First-principles data

When TiV2Te3 [P6322] is calculated with r²SCAN+D4, the mass per unit volume is 6.39 g cm⁻³, the energy above the convex hull of competing phases is 38 meV atom⁻¹ and the total DOS at the Fermi energy is 0.07 per eV per atom.

We ran r²SCAN+D4 on WO2Cl2 [Cc] and found that its mass per unit volume is 4.56 g cm⁻³ and its energy above the convex hull of competing phases is -23 meV atom⁻¹. Experimentally, WO2Cl2 (orthorhombic) has a density of 4.67 g/cm³ (298 K).

When ordered Hf₀.₁₂₅Zr₀.₁₂₅Ti₀.₇₅N [Fm3̄m, no. 225] is calculated with r²SCAN, the mass per unit volume is 6.82 g cm⁻³, the energy above the convex hull of competing phases is 63 meV atom⁻¹, the cohesive energy is 6.79 eV/atom and the total DOS at the Fermi energy is 0.44 per eV per atom.

When Ca3SbN [P63/mmc] (no spin) is calculated with r²SCAN, the mass per unit volume is 3.64 g cm⁻³ and the cohesive energy is 3.99 eV/atom.

We ran r²SCAN on the potassium tungsten sulfide K₃WS₄ [Pnma, no. 62] and found that its mass per unit volume is 3.08 g cm⁻³, its energy above the convex hull of competing phases is -11 meV atom⁻¹ and its cohesive energy is 3.96 eV/atom.

We ran r²SCAN on Na₁₂Nb₄O₁₇ [P1, no. 1] and found that its mass per unit volume is 3.80 g cm⁻³, its energy above the convex hull of competing phases is 48 meV atom⁻¹ and its cohesive energy is 4.95 eV/atom.

When NiThB₂O₆ [R3̄, no. 148] is calculated with r²SCAN+U, the mass per unit volume is 6.16 g cm⁻³ and the energy above the convex hull of competing phases is 34 meV atom⁻¹.

We ran r²SCAN on La₂SiO₃S₂ [I4/m, no. 87] and found that its mass per unit volume is 4.75 g cm⁻³, its energy above the convex hull of competing phases is 73 meV atom⁻¹ and its cohesive energy is 6.35 eV/atom.

We ran r²SCAN+rVV10 on the cesium terbium sulfide CsTbS₂ [R3̄m, no. 166] and found that its mass per unit volume is 5.13 g cm⁻³ and its energy above the convex hull of competing phases is -154 meV atom⁻¹.

We ran r²SCAN+rVV10 on RbY21Co14Si14Cl14 [P-3] and found that its mass per unit volume is 4.10 g cm⁻³, its energy above the convex hull of competing phases is 52 meV atom⁻¹, its cohesive energy is 5.12 eV/atom and its total DOS at the Fermi energy is 0.54 per eV per atom.

We ran r²SCAN on the cesium palladium antimonide CsPd₂Sb₂ [C2/m, no. 12] and found that its mass per unit volume is 6.37 g cm⁻³, its energy above the convex hull of competing phases is -32 meV atom⁻¹, its cohesive energy is 3.36 eV/atom and its total DOS at the Fermi energy is 0.28 per eV per atom.

We ran r²SCAN+rVV10 on CdSc2Se4 [Fd-3m] and found that its mass per unit volume is 4.86 g cm⁻³, its energy above the convex hull of competing phases is -3 meV atom⁻¹ and its cohesive energy is 4.56 eV/atom.

When RbTaNb2O8 [P2/c] is calculated with r²SCAN, the mass per unit volume is 5.60 g cm⁻³, the energy above the convex hull of competing phases is 42 meV atom⁻¹ and the cohesive energy is 6.56 eV/atom.

When the hafnium vanadium oxide HfV₂O₇ [Pa3̄, no. 205] is calculated with r²SCAN+U, the mass per unit volume is 3.73 g cm⁻³ and the energy above the convex hull of competing phases is -39 meV atom⁻¹.

We ran r²SCAN on ordered Ge₀.₁₂₅Si₀.₈₇₅ [R3̄m, no. 166] and found that its mass per unit volume is 2.73 g cm⁻³, its energy above the convex hull of competing phases is 5 meV atom⁻¹ and its cohesive energy is 4.56 eV/atom.

We ran r²SCAN on the yttrium palladium hydride Y₂Pd₃H₉ [P6/mmm, no. 191] and found that its mass per unit volume is 4.26 g cm⁻³, its energy above the convex hull of competing phases is 151 meV atom⁻¹, its cohesive energy is 3.30 eV/atom and its total DOS at the Fermi energy is 0.17 per eV per atom.

We ran r²SCAN on the hafnium cobalt boride HfCo₂B₂ [I4/mmm, no. 139] and found that its mass per unit volume is 10.56 g cm⁻³, its energy above the convex hull of competing phases is 14 meV atom⁻¹, its cohesive energy is 6.27 eV/atom and its total DOS at the Fermi energy is 0.32 per eV per atom.

When the strontium platinum oxide Sr₂PtO₃ [Pmm2, no. 25] is calculated with r²SCAN+rVV10, the mass per unit volume is 7.60 g cm⁻³, the energy above the convex hull of competing phases is 83 meV atom⁻¹ and the cohesive energy is 5.35 eV/atom.

We ran r²SCAN+rVV10 on the neodymium cobalt germanide NdCoGe [P4/nmm, no. 129] and found that its mass per unit volume is 7.70 g cm⁻³, its energy above the convex hull of competing phases is 31 meV atom⁻¹ and its total DOS at the Fermi energy is 0.31 per eV per atom.

When CrGe2 [I4/mcm] is calculated with GGA-PBEsol, the mass per unit volume is 7.64 g cm⁻³, the energy above the convex hull of competing phases is 4 meV atom⁻¹ and the total DOS at the Fermi energy is 0.48 per eV per atom.

When Chevrel-phase Mo₃Te₄ is calculated with r²SCAN, the mass per unit volume is 7.17 g cm⁻³, the energy above the convex hull of competing phases is -42 meV atom⁻¹, the cohesive energy is 4.01 eV/atom and the total DOS at the Fermi energy is 0.31 per eV per atom.

When AlZn₂SiPSe₄ [C222, no. 21] is calculated with r²SCAN, the mass per unit volume is 4.37 g cm⁻³, the energy above the convex hull of competing phases is 21 meV atom⁻¹ and the cohesive energy is 3.47 eV/atom.

We ran r²SCAN on the Mg-Ni-Rh-In compound MgNiRhIn [F4̄3m, no. 216] and found that its mass per unit volume is 8.31 g cm⁻³, its cohesive energy is 3.92 eV/atom and its total DOS at the Fermi energy is 0.611 per eV per atom.

We ran r²SCAN on PdZr8SbAs3Te8 [R-3m] and found that its mass per unit volume is 6.77 g cm⁻³, its energy above the convex hull of competing phases is 57 meV atom⁻¹, its cohesive energy is 4.83 eV/atom and its total DOS at the Fermi energy is 0.47 per eV per atom.